Calculated properties

Task: estimate the r2SCAN+rVV10 result for a tetragonal Ba7Bi3O2(001) slab [I4/mmm, #139] (BaBi termination above Ba2O and, on the other side, Ba2O termination above Bi).
Answer: surface energy γ̄ (mean of top and bottom surfaces) 0.45 J/m2 and mean direction-averaged surface stress (tensile positive) 1.2 N/m

Task: estimate the DFT (r2SCAN) result for the (100) surface of Yb2MgS4 [Fd-3m] (ending in half a plane of Mg over Yb2S4).
Answer: surface energy γ̄ (mean of top and bottom surfaces) 0.60 J/m2 and mean direction-averaged surface stress (tensile positive) 1.1 N/m